{"compound": "CHF3 adsorbed on bare Mo(110)", "system": "coverage 0.89 per nm², intact", "method": "r²SCAN+rVV10", "net Bader charge on the adsorbate [e]": -0.07, "work function change on adsorption [eV]": -0.16}
{"compound": "Ta(CH3NCH2)(N(CH3)2)4 adsorbed on Si-terminated TaSi2(10-12)", "method": "rev-vdW-DF2", "net Bader charge on the adsorbate [e]": -0.83, "work function change on adsorption (one adsorbate per 2.04 nm²) [eV]": -1.52, "highest harmonic wavenumber of the adsorbate [cm-1]": 3075}
{"compound": "SiCl₂N(C(CH₃)(NCH₃))(CH₃) at the Si-terminated CoSi₂ (111) surface", "method": "rev-vdW-DF2", "net Bader charge on the adsorbate [e]": -0.32, "work function change on adsorption (one adsorbate per 1.12 nm²) [eV]": -0.98, "highest harmonic wavenumber of the adsorbate [cm-1]": 3079}
{"compound": "HCHO adsorbed on the α-cristobalite SiO₂ (101) surface with 2.4 OSiMe3 nm⁻² and 2.4 OH nm⁻²", "system": "associative (non-dissociative) adsorption at 0.61 nm⁻²", "method": "r²SCAN+rVV10", "remark": "distant slab atoms move, so it may depend on the cell's size; one of several forms of this termination; at best metastable, as a reacted form is lower in r2SCAN+rVV10", "net Bader charge on the adsorbate [e]": 0.02, "vacuum level shift on adsorption [eV]": -0.13}